Computed values

| Compound | Space group | Theory | Atomic volume [Å^3/atom] |
|---|---|---|---|
| Mn4AlSnGe | C2/m | r2SCAN | 16.1 |